Calculated properties

formula  space group  case  method  remark  heat of formation [eV atom⁻¹]  observed
SnGeS2Se2  Pm  sheet, 1 layer  PBE+D3(BJ)  -  -0.2  -
CdBiO$_{2}$Cl  P2$_{1}$/m  nanosheet, number of layers: 1  MACE-MPA-0+D3(BJ) (machine-learned potential)  -  -1.2  -
CrPS$_{4}$ (chromium thiophosphate)  C2/m  -  LDA  doubtful: it includes the strain energy of another functional's geometry  -0.6  -
ordered NiGe$_{0.25}$Si$_{0.75}$  Pmm2  -  PBEsol  -  -0.5  -
Ba$_{2}$Sr$_{2}$BiSb  Imm2  -  SevenNet-0 (machine-learned potential)  -  -0.9  -
orthorhombic germanium selenide  -  -  optB88-vdW  doubtful: it includes the strain energy of another functional's geometry  -0.3  formation enthalpy -50.3 kJ/mol (298.15 K)
TiPtSi  Pnma  -  LDA  doubtful: it includes the strain energy of another functional's geometry  -1.1  -
W$_{2}$MoN$_{3}$  P3m1  -  PET-OMat-S (machine-learned potential)  -  -0.2  -
Bi$_{3}$SbSe$_{2}$STe$_{3}$  Cm  -  PBE+D3(BJ)  -  -0.3  -
Cs$_{2}$LiGaH$_{5}$F  Cm  -  LDA  -  -0.8  -
BSb  F-43m  -  PBEsol  -  0.4  -
Cd$_{2}$HgS$_{2}$Se  P3m1  -  PBE  -  -0.5  -
NbMo$_{2}$CN$_{2}$  P3m1  -  PBE  -  -0.5  -
rhombohedral GeBiSbTe4  R3m  -  LAK  doubtful: it includes the strain energy of another functional's geometry  0.0  -
ScTaGe$_{4}$  F222  -  PET-OMAD-S (machine-learned potential)  -  -0.4  -
GaSb (gallium antimonide)  -  -  PBE  -  -0.2  formation enthalpy -44 kJ/mol (zincblende, 298 K)
BaSr$_{2}$CdFe$_{2}$O$_{6}$  Cm  -  revPBE  doubtful: it includes the strain energy of another functional's geometry  -1.7  -
RuCuAl$_{4}$  I422  -  PBEsol  -  -0.3  -
HfSnS2Se2  Pm  -  r²SCAN+rVV10  doubtful: it includes the strain energy of another functional's geometry  -1.1  -
B$_{4}$PN$_{3}$  Pm-3m  -  PBE  -  1.1  -
In$_{3}$Al$_{3}$P$_{3}$SbAs$_{2}$  P31m  -  LAK  doubtful: it includes the strain energy of another functional's geometry  -0.4  -
Hf4ZrSe10  C2/m  sheet, 1 layer  LAK  doubtful: it includes the strain energy of another functional's geometry  -1.4  -
In4AlGaAs3Sb3  Cm  -  PET-MAD-S 1.6 (machine-learned potential)  -  -0.3  -
SnGe$_{2}$SeTe$_{2}$  Cm  -  MACE-MPA-0 (machine-learned potential)  -  -0.2  -